Calculated properties

compound & system & method & remark & result \\
\hline
H$_{2}$/CoSi$_{2}$(111) (Si-terminated, Si precoverage 16.1 nm⁻²) & supercell area of 1.12 nm² & rev-vdW-DF2 & - & q$_{Bader}$(ads) -0.01 e; Δφ on adsorption -0.01 eV; highest-frequency harmonic mode of the adsorbate 4274 cm^-1 \\
methyl-terminated amorphous SiO$_{2}$ with residual OH (2.8 Si-CH$_{3}$ and 1.4 OH per nm²), a model of SiOCH & tris(tert-butoxy)(hydroxy)silane adsorbed, surface cell area 1.45 nm² & ωB97M-V//r²SCAN+rVV10 & not checked against measurements; one patch of a glass that a learned potential made; the slab may have a lower form & energy change on adsorption of the intact molecule (negative if bound) -1.14 eV \\
elementary reaction Ta(NH)Br$_{4}$* + H* → Ta(NH)Br$_{3}$* + HBr* on ε-TaN(10$\bar{1}$1) with N termination & - & r²SCAN+rVV10//rev-vdW-DF2 & this method puts whole depositions too far uphill & reaction energy E$_{rxn}$, non-interacting separate adsorbates 1.80 eV \\
amorphous Al$_{2}$O$_{3}$ surface with an OH density of 7.2 nm⁻² & Mo(CO)6 adsorbed on a full inhibitor layer of ethanethiol (bound by EtSH + OH* → C2H5S* + H2O; 4.5 per nm²), at a gas pressure of 10 Pa, in a 1.11 nm² simulation cell & transition-state theory on HSE06-D3(BJ)//r²SCAN+rVV10 & not checked against measurements; one patch of a glass that a learned potential made; the slab has a lower form; with estimated vibrations & log₁₀ of the equilibrium fractional surface coverage of the undissociated molecule at 250 °C, reactions excluded -8.1 \\